gas-phase reaction AlH2(Me-amd) → AlH2 + Me-amd, Me-amd: N,N'-dimethylacetamidinate / a collision-limit estimate on r2SCAN-D4//PBE0-D3(BJ) with Lindemann falloff (remark: not checked against measurements) / lg(k_upper / s⁻¹) at 300 °C, 100 Pa of N2: -24.5
CF3C(O)2CHC(CF3)O* → CHC(CF3)O* + CF3C(O)O* on Ru(0001) / harmonic transition-state theory on rev-vdW-DF2 (remark: this method missed its lab check on barriers) / decadic logarithm of the forward rate coefficient in s⁻¹ at 200 °C: 7.9 / decadic logarithm of the forward rate coefficient in s⁻¹ at 300 °C: 8.9 / decadic logarithm of the forward rate coefficient in s⁻¹ at 400 °C: 9.6 / 300 °C reverse rate constant per site at unit coverages, log10(k/s⁻¹): 0.7
bare W(110), reaction [C2H3O2]* + HfCpCl3 → Cl* + [C2H3O2]Hf(C5H5)Cl2* (HfCpCl3 = trichloro(cyclopentadienyl)hafnium) at a full inhibitor layer of acetic acid (bound by AcOH → C2H3O2* + ½ H2; 7.4 per nm²), less one molecule per cell,, 1.48 nm² cell, gas at 10 Pa / transition-state theory on r2SCAN+rVV10 (remark: not checked against measurements; a product has no bond to the surface, and might desorb; an unconfirmed saddle; the product can fall back, so it assumes a further step that takes 1 s; with estimated vibrations) / log10 of the site-normalised net rate (s⁻¹) at 150 °C, parallel reactions not considered: -23.7 / log10 of the site-normalised net rate (s⁻¹) at 250 °C, parallel reactions not considered: -19.5 / log10 of the site-normalised net rate (s⁻¹) at 350 °C, parallel reactions not considered: -17.6
amorphous Al2O3 with 7.2 OH groups/nm², Al atom (in C2H6Al; bonded to 2 C, and to 2 O of the surface) of reacted AlMe3 (split into C2H6Al (on O) and CH3 (on Al)), coverage 0.90 per nm² / PBEsol ΔSCF on r2SCAN+rVV10 geometries (remark: its lab check passed, but had no case like this; one small patch, and a learned potential made the glass; the surface is metastable, as it has a lower form; its calibration, in a metal, may not carry over; other products may be lower) / binding energy Eb of the aluminum 2p3/2 level with respect to the vacuum level of the surface without adsorbates (calibrated to one measured line): 78.19 eV
clean Mo(110) vs. amorphous SiO2 with 4.1 OH/nm², initial uptake of MoO2Cl2 after the inhibitor butylphosphonic acid (100 Pa; a full layer wherever it stays), precursor at 10 Pa / transition-state theory on optB88-vdW//r2SCAN+rVV10 (no better than guessing on published processes) (remark: r2SCAN+rVV10 missed its lab check on sticking probabilities; first steps on ideal surfaces, not a film's selectivity; one patch of a glass that a learned potential made; the slab has a lower form; this approach missed its lab check on selectivity) / log10[uptake rate on Mo(110) / uptake rate on SiO2] at 250 °C: -26.9
2H-MoTe2 (P63/mmc), Ru on Mo's site / r2SCAN+rVV10 with HSE06 band edges (remark: less sure for a partly filled d or f shell) / charge-state transition level (+/0) referenced to the VBM: 0.62 eV / charge-state transition level (+/0) under the CBM: 0.57 eV
adlayer of NiCp on Si-terminated NiSi2(111), 1.54 nm² cell / rev-vdW-DF2 (remark: the surface itself rearranges; at best metastable in rev-vdW-DF2) / WF at 5.2 per nm²: 4.60 eV / layer-averaged Bader charge of the adsorbates at a surface density of 5.2 nm⁻²: -0.42 e
surface reaction SiCl3F_ads → SiCl2F_ads + Cl_ads on NiSi(111), Ni/Si termination / optB88-vdW//rev-vdW-DF2 (remark: not checked against measurements) / reaction energy with each species adsorbed separately: -1.42 eV
gaseous AlCl(OH2), name: aquachloroaluminium / ωB97X-D3(BJ) / Al–Cl separation: 2.200 Å / Al–O separation: 2.377 Å / Cl–Al–O angle: 82 degrees
polar orthorhombic (Pca21) ZrO2 with La on 3.12% of the cation sites and Ta on 3.12% of the cation sites, stress-free, one quasi-random Zr30LaTaO64 cell / DFT (PBEsol) / mean static k value at fixed strain: 27.3 / static dielectric constant for E ∥ a (long axis), clamped cell: 23.3 / static relative permittivity εr along the b axis at constant strain: 30.1 / εcc(0) at fixed strain, c being the polar axis: 28.6
gas-phase reaction WCl5(NiPr2) → WCl5 + NiPr2 / a collision-limit estimate on ωB97M-V//PBE0-D3(BJ) (remark: not checked against measurements; unsure, as CCSD(T) disagrees; spin-orbit coupling is treated only roughly) / upper-limit estimate of log10(k∞ / s⁻¹) at T = 200 °C: 3.9 / upper-limit estimate of log10(k∞ / s⁻¹) at T = 300 °C: 6.8 / upper-limit estimate of log10(k∞ / s⁻¹) at T = 400 °C: 8.8
Sb substituting for Si at the Σ9 (221)[1-10] symmetric tilt grain boundary in fluorite CoSi2, one solute atom per 1.27 nm² / r2SCAN meta-GGA (remark: not checked against measurements) / change in ideal work of separation per segregant atom, Rice-Wang thermodynamic model, segregant at its most favourable site on either fracture surface (negative if embrittling): -1.69 eV / solute-induced change in work of separation, with the solute at its most stable site on either fracture surface: -0.21 J/m² / ΔE_seg,surf vs substitutional site in bulk CoSi2, most stable site on either fracture surface, negative if bound: -2.31 eV
α-cristobalite SiO2(101) with a surface F concentration of 4.9 × 10¹⁴ atoms/cm², etch step (*O)3SiF + CHF3(g) → (*O)2SiF2 + *OCHF2 (CHF3 breaking the Si-O back bond), 1.63 nm² cell / transition-state theory on r2SCAN+rVV10 (remark: this method missed its lab check on barriers) / log10 of the forward rate per vacant site (s⁻¹) from the gas at a reactant partial pressure of 1 Torr and 25 °C: -41.2 / log10 of the forward rate per vacant site (s⁻¹) from the gas at a reactant partial pressure of 1 Torr and 250 °C: -22.6 / log10 of the forward rate per vacant site (s⁻¹) from the gas at a reactant partial pressure of 1 Torr and 600 °C: -12.5 / log10(k/s⁻¹) for barrier crossing from the adsorbed state at 25 °C: -35.1 / log10(k/s⁻¹) for barrier crossing from the adsorbed state at 250 °C: -15.0 / log10(k/s⁻¹) for barrier crossing from the adsorbed state at 600 °C: -4.3
electron-attachment-induced fragmentation of vapor-phase C2F5Br into C2F5⁻ and neutral Br, parent molecule: bromopentafluoroethane / B2GP-PLYP-D3(BJ)//ωB97X-D3(BJ) (remark: not checked against measurements) / thermochemical threshold at 0 K: 1.01 eV
clean Co(0001), ordered monolayer of the thiol C8H18S (R-SH → RS* + ½ H2, R = octyl), 5.44 molecules per nm², 2 per cell / rev-vdW-DF2 (remark: not checked against measurements) / SAM formation energy per molecule vs the unfunctionalized surface and gas-phase precursor (negative if exothermic): -2.33 eV / grafting energy per unit area from the vapour onto the ungrafted surface (negative = favourable): -12.7 eV/nm² / φ (uncoated substrate): 5.23 eV
isolated neutral Cr–Sb atom pair, lowest electronic state found, relative to the separate atoms / scalar-relativistic ωB97M-V (remark: not checked against measurements) / pair interaction energy at an interatomic distance of 1.3 Å: 47.88 eV / pair interaction energy at an interatomic distance of 1.4 Å: 31.66 eV / pair interaction energy at an interatomic distance of 1.5 Å: 20.70 eV / pair interaction energy at an interatomic distance of 1.6 Å: 13.31 eV / pair interaction energy at an interatomic distance of 1.8 Å: 4.793 eV / pair interaction energy at an interatomic distance of 2 Å: 0.863 eV